Within r2SCAN+U, Cs4RbPu3O12 [I4/mmm] is found to have a distance to the convex hull of 8 meV per atom and a ρ of 6.99 g cm⁻³.
Within r2SCAN shifted to the HSE06 gap, quartz (SiO2) [P3221] is found to have a lowest photon energy with direct absorption coefficient α_dir ≥ 1 μm⁻¹ of 9.24 eV, a calculated absorption threshold measured from the band-gap energy of 1.46 eV, a lowest photon energy with direct absorption coefficient α_dir ≥ 10 μm⁻¹ of 9.56 eV, an α at 589 nm (direct transitions only) of 0.00 per μm and a theoretical maximum power conversion efficiency of a 0.5 μm thick solar cell from direct absorption of 0.0 %.
Within r2SCAN+rVV10, C20H10Cl2N2O2 [P-1] is found to have a distance to the convex hull of 244 meV per atom, a cohesive energy of 5.57 eV/atom and a ρ of 1.79 g cm⁻³.
Co2Ir [Cmcm] was studied in r²SCAN, where its interband imaginary permittivity ε″ at 0.5 eV equals 57, its interband imaginary permittivity ε″ at 0.75 eV equals 45, its interband imaginary permittivity ε″ at 1 eV equals 42, its interband imaginary permittivity ε″ at 1.25 eV equals 41, its interband imaginary permittivity ε″ at 1.5 eV equals 49 and its interband imaginary permittivity ε″ at 2 eV equals 40.